Computed values

crystal  space group  theory  remark  result
Gd3Rh9Sn3Si2  P-62m, No. 189  PBE+U  -  a 9.853 Å; cell parameter along the c axis 3.529 Å
Cd4S2TeSe  P4mm, No. 99  r2SCAN+rVV10  doubtful: it relaxed to a cell whose proportions differ from the given one's by over 8%  formation energy per atom -0.60 eV per atom